{"formula": "InZn2AgSr", "sg": "#44", "xc": "LDA", "electronic density of states near the Fermi level (within about 0.2 eV) [states/eV per atom]": 0.529}
{"formula": "CdLi2SiSe4", "sg": "#82", "case": "-1.6% uniaxial strain along [100]", "xc": "r2SCAN50", "theoretical lowest direct band-gap energy E_dir [eV]": 5.890}
{"formula": "NiPtHf2", "sg": "#38", "xc": "SevenNet-0 (machine-learned potential)", "bulk modulus B_0 [GPa]": 167}
{"formula": "InGaV2O8", "sg": "C2/m", "xc": "r2SCAN", "speed of sound (shear waves, polycrystal) [km s⁻¹]": 3.456, "Debye temperature from elastic constants [K]": 493.0}
{"formula": "Al3InP3As", "sg": "#25", "case": "at 1.5 GPa", "xc": "r2SCAN", "longest P bond length in the first coordination shell [angstrom]": 2.518, "volumetric strain [%]": -1.766}
{"formula": "HgCd2Te3", "sg": "#115", "xc": "HSE06", "theoretical bandgap [eV]": 0.92}
{"formula": "Ga2NiRh3", "sg": "#10", "case": "on the lattice of Rh3PtGa2", "xc": "optPBE-vdW", "electronic density of states near the Fermi level (within about 0.2 eV) [states/eV per atom]": 1.009, "degree of spin polarisation around E_F [%]": -6.98, "maximum spin magnetic moment on a single atom [Bohr magnetons]": 0.204}
{"formula": "Cd2MgS2Te", "sg": "#156", "case": "at 1.5 GPa", "xc": "HSE06", "theoretical bandgap [eV]": 1.02}
{"formula": "Al2Mn5", "sg": "#12", "case": "at 6 GPa", "xc": "PBEsol", "electronic density of states near the Fermi level (within about 0.2 eV) [states/eV per atom]": 0.917}
{"formula": "Zr2CaBaO6", "sg": "#44", "xc": "HSE12", "theoretical bandgap [eV]": 5.74}
{"formula": "CdMgS2", "sg": "#59", "xc": "r2SCAN", "lattice constant a [angstrom]": 3.771, "b-axis lattice constant [angstrom]": 5.330, "unit cell dimension c [angstrom]": 7.571, "ρ [g/cm3]": 4.383, "average nearest-neighbor distance [angstrom]": 2.622}
{"formula": "CdMg6O7", "sg": "#139", "case": "on the lattice of Mg6ZnO7", "xc": "HSE06", "theoretical lowest direct band-gap energy E_dir [eV]": 5.234}
{"formula": "lithium thiophosphate", "sg": "#121", "case": "on the lattice of Li3PSe4", "xc": "HISS", "theoretical lowest direct band-gap energy E_dir [eV]": 4.527}
{"formula": "In4GaP3Sb2", "sg": "R3m", "xc": "PBEsol", "stiffness matrix element C44 [GPa]": 23.14, "Poisson's ratio (Voigt–Reuss–Hill average)": 0.306, "empirically estimated Vickers hardness [GPa]": 3.671, "polycrystalline longitudinal sound velocity [km s⁻¹]": 4.106, "speed of sound (shear waves, polycrystal) [km s⁻¹]": 2.170, "Debye temperature from elastic constants [K]": 238.3}
{"formula": "Sn6PdCuBa2", "sg": "#38", "xc": "HSE06", "theoretical bandgap [eV]": 0.00}
{"formula": "ZnIrTiY", "sg": "#216", "xc": "PBEsol+DMFT", "largest screened d-shell local moment in the paramagnetic phase [Bohr magnetons]": 0.295, "highest instantaneous on-site magnetic moment of the d electrons [Bohr magnetons]": 1.671, "mass enhancement m*/m": 1.205}
{"formula": "rock-salt ZnO", "sg": "Fm-3m", "case": "+3.6% shear strain between [110] and [001]", "lab value": "unstrained ZnO (hexagonal, P63mc): band gap = 3.35 eV", "xc": "HSE03", "theoretical bandgap [eV]": 2.36}
{"formula": "V2Ni4Al3Ga3", "sg": "I4/mmm", "xc": "SG4", "electronic density of states near the Fermi level (within about 0.4 eV) [states/eV per atom]": 0.525, "mixing enthalpy with respect to P4/mmm VNi2Al3 and P4/mmm VNi2Ga3 [meV per atom]": -7.020}
{"formula": "TaTiMo4", "sg": "P-3m1", "xc": "PBEsol", "theoretical bandgap [eV]": 0.00}
{"formula": "PdNi", "sg": "#166", "xc": "PBEsol", "remark": "without LO-TO splitting", "highest phonon wavenumber at q = 0 (without LO–TO splitting) [cm-1]": 284}
{"formula": "CrB-type vanadium monoboride", "case": "+2.4% biaxial strain in the (100) plane", "xc": "r2SCAN", "remark": "without LO-TO splitting", "highest phonon wavenumber at q = 0 (without LO–TO splitting) [cm-1]": 728}
{"formula": "Ti3Ta2C2N3", "sg": "#187", "xc": "HSE06", "theoretical bandgap [eV]": 0.00}
{"formula": "IrNaTl2F6", "sg": "#225", "xc": "PET-MAD-S 1.6 (machine-learned potential)", "bulk modulus B_0 [GPa]": 50}
{"formula": "CdMg4SSe4", "sg": "I-4m2", "xc": "PBEsol", "ε(0)": 7.8}
{"formula": "Cu2ZnMg2O5", "sg": "#44", "xc": "r2SCAN+rVV10", "net magnetic moment μ [μ_B/atom]": 0.20}
{"formula": "Al3PAs2", "sg": "#156", "xc": "AM05", "theoretical lowest direct band-gap energy E_dir [eV]": 1.673}
{"formula": "BeNaAs", "sg": "#194", "case": "on the lattice of NaBeSb", "xc": "LDA", "theoretical lowest direct band-gap energy E_dir [eV]": 1.224}
{"formula": "molybdenum dinitride", "sg": "#194", "case": "+2.4% uniaxial strain along [1-100]", "xc": "PET-OMat-S (machine-learned potential)", "ΔE vs. the undeformed cell [meV per atom]": 8.164, "uniaxial stress (+ tensile, − compressive) [GPa]": 12.05}
{"formula": "AlGa4As5", "sg": "#44", "xc": "GFN1-xTB (tight binding)", "Hill shear modulus [GPa]": 28.83, "Young's modulus (Voigt–Reuss–Hill average) [GPa]": 73.71, "Poisson's ratio (Voigt–Reuss–Hill average)": 0.278, "empirically estimated Vickers hardness [GPa]": 4.354, "polycrystalline longitudinal sound velocity [km s⁻¹]": 4.423, "speed of sound (shear waves, polycrystal) [km s⁻¹]": 2.452}
{"formula": "Ga2NiCoGe2", "sg": "#115", "xc": "PBEsol", "electronic density of states near the Fermi level (within about 0.4 eV) [states/eV per atom]": 0.571, "maximum phonon frequency at Γ (simulation cell) [cm-1]": 268.7, "mixing enthalpy with respect to P4/nmm CoGaGe and P4/nmm NiGaGe [meV per atom]": 11.74}
{"formula": "YRa2SbO6", "sg": "#225", "xc": "HSE06", "conduction-band effective mass [m_0]": 0.36}
{"formula": "Zn4SSe3", "sg": "#8", "xc": "B1WC", "theoretical lowest direct band-gap energy E_dir [eV]": 2.375}